Ba3MoN4 [Pbca] by HSE06 -> calculated band gap Eg 2.80 eV
ordered PtSe₀.₂₅S₀.₇₅ [P-4m2] by r²SCAN+rVV10 -> magnetization M 0.00 μB per atom
anti-CdCl2-type Y₂C by r²SCAN+rVV10 -> shear modulus 33 GPa, Young modulus 85 GPa
Pt1 Si2 [Pnnm] by r2SCAN -> atomic volume 16.0 Å^3/atom
DyPt3Si2 [C2/m], (10-1) surface by r2SCAN -> surface energy 1.52 J/m2
Hg3 Sr5 [I4/mcm] by r2SCAN -> density 5.79 g/cm3, energy above the convex hull of competing phases 14 meV per atom, E_coh 1.74 eV/atom, DOS at the Fermi level 0.73 per eV per atom
Ge1 Ni4 O8 Ti1 [F-43m] by r²SCAN+U -> magnetization M 0.00 μB per atom
Ba1 Ga2 Se2 Te2 [Cccm] by r²SCAN+rVV10 -> magnetization M 0.00 μB per atom
Zr5NbC5 [C2/m], interstitial P by r2SCAN -> P binding energy (one added atom) 1.72 eV, ΔV on adding one P atom 10.8 Å^3, net spin moment change of the simulation cell after inserting one phosphorus atom 0.00 μB
Be2Pb2SbP3 [C2] by r2SCAN -> formation energy per atom -0.03 eV/atom
Ga2 Sb2 Te5(0001) surface [P-3m1] by rev-vdW-DF2 -> work function 4.54 eV
CeZnGeO [P4/nmm], (102) surface by r2SCAN -> surface energy 0.86 J/m2
spinel CdMn₂O₄ by r2SCAN -> atomic volume 11.9 Å^3/atom
ilmenite-type ZnSnO₃(11-20) surface by r²SCAN+rVV10 -> VBM depth below vacuum (semi-local functional) 8.07 eV, χ (semilocal DFT) 5.87 eV
AuCu3-type ScGa₃ by r2SCAN -> minimum site-exchange energy of two unlike atoms 2.73 eV
Cu4 Dy4 K2 Se9(101) surface [C2/m] by r2SCAN -> surface energy 0.49 J/m2